Simulation summary

Task: estimate the SCAN result for pyrite-type palladium diselenide.
Answer: density of states within about 0.4 eV of the Fermi level 0.556 states/eV per atom